DFT results

| Crystal | Method | Remark | Segregation energy relative to the same defect in bulk TaN (negative = favourable) [eV] |
|---|---|---|---|
| diffusion of the pair of substitutional Si and a vacancy on Ta sites along the Σ7 (21-30) twin boundary in WC-type TaN | r2SCAN | not checked against measurements; not relaxed in its magnetic state | -1.63 |